Within ωB97M-V/C-PCM//B3LYP-D4, Ge–Si bond oxidation in GeH2(SiH3)-SiH3 (SiGe cluster model) by aqueous H2O2 (4 further explicit waters, etchant at 1 mol/L, an alternative to the lowest path found, one-step oxidation) (remark: this method missed its lab check; ωB97M-V's barriers for Ge and SiGe are far above those from measured etch rates) is found to have a Gibbs free energy barrier at 25 °C (largest rise from the reactants or any preceding minimum) of 143.5 kJ/mol.

Within DD-PBE0 on HSE06 geometries, Ba(Hf)-Zr(Hf) in monoclinic hafnium oxide (charge -1, spin 1/2, about C1 symmetry, nucleus: O with 1 O at 2.04 Å and 4 Hf at 2.12 to 2.74 Å, with the most spin) (remark: this charge is never the stable one) is found to have an isotropic ¹⁷O HFCC of -82.2 MHz, an axial component of the ¹⁷O hyperfine tensor, (A∥ − A_iso)/2 of -84.7 MHz, an electric quadrupole interaction constant eQV_zz/h of O-17 of -7.40 MHz and an atomic spin population (Voronoi partitioning) of 0.515 electrons.

CH3O on Cp-precovered Ru(0001) (1.3 Cp/nm²) (1.59 nm² cell) was studied in r²SCAN+rVV10//rev-vdW-DF2 (remark: the same calculation in rev-vdW-DF2 missed its lab check on clean surfaces), where its energy of formation from CH4(g), H2O(g) and H2(g) equals 0.41 eV.

Within r²SCAN+rVV10, a surface Ni atom (bonded to 4 Si, and to Zr of the adsorbate; 0.1 Å below the adsorbate-free surface's top heavy atom) beside intact adsorbed Zr(NEtMe)4 on bare NiSi(010), in the setting Pnma, whose b is the shortest axis (coverage 0.44 per nm²) (remark: the thin slab distorts; the surface is metastable, as it has a lower form; partly dissociated, with a bond stretched by over 18%) is found to have a shortest Ni–Si bond length of 2.21 angstrom, a longest Ni–Si bond length of 2.36 angstrom and a nickel–zirconium bond distance to the adsorbate of 2.99 angstrom.

Within harmonic transition-state theory on optB88-vdW//rev-vdW-DF2, the CCCO* fragmentation step giving C2* + CO* on an Rh(100) slab (remark: the same calculation in rev-vdW-DF2 missed its lab check on barriers) is found to have a lg(k_fwd/s⁻¹) at 200 °C of 7.3, a lg(k_fwd/s⁻¹) at 300 °C of 8.3, a lg(k_fwd/s⁻¹) at 400 °C of 9.1 and a log10 of the reverse rate coefficient in s⁻¹ per surface site at 300 °C, for unit coverages of the reacting species of 3.5.

Within r²SCAN with semicore states, an O atom (bonded to 2 In and 2 Zn at 1.90 to 2.61 Å) in amorphous In-Zn oxide (In:Zn = 1:2) (defect-free, quenched sample 3) (remark: such values missed their lab check; a learned potential made the glass) is found to have a C_Q (e²qQ/h) of ¹⁷O of 2.90 MHz.

Within LC-ωPBE-D3(BJ)/SMD//B3LYP-D4, Si-H bond breaking of SiH2(CH3)-H, modeling H-rich SiC or SiCO, by HF2⁻ in aqueous medium (3 further explicit waters, etchant at 1 mol/L, an alternative to the lowest path found, direct path with no adduct) (remark: this method missed its lab check) is found to have a Gibbs free energy barrier at 25 °C (largest rise from the reactants or any preceding minimum) of 88.8 kJ/mol.

the reaction of MoBr4 with Si2Cl6 to form Mo(SiCl3)Br3 and SiBrCl3 in the gas phase was studied in transition-state theory with Eckart tunneling on ωB97M-V//ωB97X-D3(BJ) (remark: not checked against measurements), where its common logarithm of the high-pressure limiting rate coefficient in cm³ molecule⁻¹ s⁻¹ at 100 °C equals -40.9, its common logarithm of the high-pressure limiting rate coefficient in cm³ molecule⁻¹ s⁻¹ at 200 °C equals -35.5, its common logarithm of the high-pressure limiting rate coefficient in cm³ molecule⁻¹ s⁻¹ at 300 °C equals -32.0 and its common logarithm of the high-pressure limiting rate coefficient in cm³ molecule⁻¹ s⁻¹ at 400 °C equals -29.5.

Within HSE06, Pd(Zn) in zinc oxide (charge +1, spin 3/2, about C3v symmetry, nucleus: O with 3 Zn at 2.01 Å and 1 Pd at 2.06 Å, 2.06 Å from the atom with the most spin) is found to have a ¹⁷O HFC principal value A_ii (lowest in magnitude) of -12.6 MHz, a ¹⁷O principal hyperfine coupling constant (middle by magnitude) of -12.6 MHz, a ¹⁷O principal hyperfine coupling constant (largest in magnitude) of -47.5 MHz and a core-polarization contribution to the ¹⁷O isotropic hyperfine coupling constant of 13.3 MHz.

crystalline BAs (F-43m) containing 6.25 C_B impurities per hundred B sites (2.3×10²¹ cm⁻³) (periodic array of neutral dopants, at the undoped r2SCAN lattice, no spin-orbit coupling) was studied in TASK on r²SCAN geometries (remark: not checked against measurements; the band is ill-defined at some k-points), where its unfolded spectral weight at the Fermi wave vector k_F equals 68 %, its C-projected weight of the band at E_F equals 13 % and its replaced-atom character of the undoped band at the Fermi surface equals 2.8 %.

Within r²SCAN on HSE06 geometries, Hf(Al)-Li(Al) in aluminum nitride (charge 0, spin 1/2, about C1 symmetry, nucleus: N with 4 Al at 1.88 to 1.90 Å, 2.91 Å from the atom with the most spin) is found to have an atomic spin population (Voronoi partitioning) of 0.042 electrons.

Within r2SCAN, an O atom (bonded to 2 In and 1 Ga; 3.88 Å from the defect) at interstitial H (charge +1; as a hydroxyl; nearest metals In at 2.5 Å, Ga at 2.7 Å, In at 2.7 Å, In at 2.8 Å and Ga at 2.9 Å) in amorphous In-Ga mixed oxide with a molar In-to-Ga ratio of 1:1 (remark: such values missed their lab check; a learned potential made the glass) is found to have a C_Q (e²qQ/h) of ¹⁷O of 4.40 MHz and an EFG asymmetry parameter η of 0.63.

Within r2SCAN, Ru segregated to the coincidence interface between Mo(110) and Ti(0001) (substituting on the most compressed Mo site, one solute atom per 1.05 nm², matched at 15:14 surface cells, rotated by 0.4°, Ti strained by 1.4% and -0.6%) (remark: not checked against measurements; an idealized interface, with no sites tried inside the Ti; the partner has distorted; may depend strongly on the coverage) is found to have a segregation energy relative to a substitutional site in bulk Mo (negative = favorable segregation) of -0.15 eV.

Within PBEsol, V(Ta)-mediated Co(Ta) diffusion in θ-tantalum nitride (P-6m2, #187) (path: the lowest for long-range travel within one plane) (remark: a rival form or path lies close; a doubtful electronic state; not checked against measurements) is found to have a lowest principal component of the activation elastic dipole tensor, transition state minus the orientation average of the ground state (positive if the crystal expands) of 0.0 eV, a ΔP_2 (ΔP_1 ≤ ΔP_2 ≤ ΔP_3), principal values of the saddle-point elastic dipole minus the orientation-averaged ground-state dipole, positive = expansive of 4.1 eV and a maximum eigenvalue of the elastic dipole difference P_saddle − ⟨P_gs⟩, with ⟨ ⟩ the average over orientations (positive = expansive) of 17.4 eV.

Within r2SCAN, Mg on Ga's site with added H near the interface of Si3N4 on the polar faces of GaN (0.9 Å into the GaN from interface 1, the Ga face, (0001), of GaN against Si3N4) (remark: one site in one model; its depth differs with its charge; not checked against measurements) is found to have a H binding energy, E_F at the valence band top of GaN, reference interstitial H 4.9 Å into GaN, positive when bound of 1.44 eV, a hydrogen binding energy (> 0 if bound) relative to the interstitial 4.9 Å within GaN, E_F at mid-gap of GaN of 2.00 eV and a hydrogen binding energy (> 0 if bound) relative to the interstitial 4.9 Å within GaN, E_F at the CBM of GaN of 2.00 eV.

Pbcn-phase HfO2 with Ti substituting 12.5% of the cations (clamped to the polar phase's (001) plane at 0% biaxial strain, in its own lowest orientation, one quasi-random Hf28Ti4O64 cell) was studied in r2SCAN (remark: not checked against measurements), where its shortest edge length of the pseudo-cubic unit cell equals 4.990 angstrom, its intermediate-length cell edge in the pseudocubic setting equals 5.239 angstrom and its longest edge of the pseudocubic cell equals 5.594 angstrom.

the product complex of the gas-phase abstraction SiH(N(CH3)2)3 + F → SiH(N(CH2)(CH3))(N(CH3)2)2 + HF (doublet) was studied in ωB97X-D3(BJ), where its C–H distance (bond broken in the reaction) equals 1.80 angstrom, its C-H Mayer bond order (bond broken by the reaction) equals 0.22, its r(F–H) for the bond made in the reaction equals 0.97 angstrom and its F–H Mayer BO (bond made in the reaction) equals 0.84.

Within r2SCAN, Ar(i) diffusion in θ-alumina (C2/m, #12) (path: the lowest for long-range travel along one line, charge 0) (remark: not checked against measurements) is found to have a migration barrier E_m of 0.34 eV, an activation volume for migration (positive when the barrier increases with pressure) of 0.1 Å^3, a ∂E_m/∂ε_biax in the (001) plane, tensile strain positive of -13 meV/% and a dE_m/dε (uniaxial stress ∥ [100], tensile ε > 0) of 26 meV/%.

Se substituted for the threefold N of a dangling bond backed by two Al and one Ga, near the interface of Si3N4 with the polar faces of Al0.25Ga0.75N (1.0 Å into the Al0.25Ga0.75N from interface 2, the N face, (000-1), of Al0.25Ga0.75N against Si3N4) was studied in r2SCAN (remark: one site in one model; not checked against measurements), where its passivation reaction energy (negative if exothermic) exchanging atoms with trigonal Se and N2 molecules (Fermi level at mid-gap of Al0.25Ga0.75N) equals -0.44 eV.

gaseous IrH2Cl2 (name: dichlorodihydridoiridium) was studied in binary-encounter-Bethe (BEB) theory on G0W0 levels//ωB97X-D3(BJ) (remark: not checked against measurements), where its maximum total EI cross section equals 14.1 Å² and its electron ionization (EI) cross-section peak energy equals 70 eV.

A freestanding [110]-oriented nanowire, 0.46 nm in diameter, of tetragonal diplatinum silicide (I4/mmm, #139) (6 atoms per repeat, as Pt4Si2) was studied in PBEsol on rescaled r²SCAN geometries (remark: partly reconstructed from the ideal cut), where its density of states at the Fermi level equals 0.375 states/(eV atom).

A surface Si atom (bonded to H and 2 Si, and to C of the adsorbate; 1.6 Å below the adsorbate-free surface's top heavy atom) beside reacted hexafluoroacetylacetone (enol) (inserted into a surface Si-Si bond) on Si(100)-(2×1) with every dimer capped by one NH2 and one H, the NH2 groups aligned on one side of the row (coverage 0.85 per nm²) was studied in r²SCAN on r²SCAN+rVV10 geometries (remark: other products may be lower), where its net Bader charge of the silicon atom in the ground state equals 1.16 e and its final-state Bader charge of Si, including the core-hole charge equals -0.03 e.

Al/Ta co-doped orthorhombic Pbcn HfO2 with 6.25% Al and 6.25% Ta on the cation sites (clamped to the polar phase's (001) plane at -2% biaxial strain, in its own lowest orientation, one quasi-random Hf28Al2Ta2O64 cell) was studied in r²SCAN+rVV10, where its effective coordination number of Al equals 5.8, its average bond length l_av of Al equals 1.951 angstrom, its effective coordination number of Hf equals 5.8, its average bond length l_av of Hf equals 2.076 angstrom, its effective coordination number of Ta equals 5.7 and its average bond length l_av of Ta equals 1.982 angstrom.

the reaction Ni(tmeda)* → Ni* + tmeda* on Si-terminated NiSi2(111) precovered with 15.6 Ni per nm² (1.15 nm² cell, tmeda: tetramethylethylenediamine) was studied in RPBE//rev-vdW-DF2 (remark: this method puts whole depositions too far uphill), where its reaction energy at infinite separation of the adsorbed species equals 0.09 eV.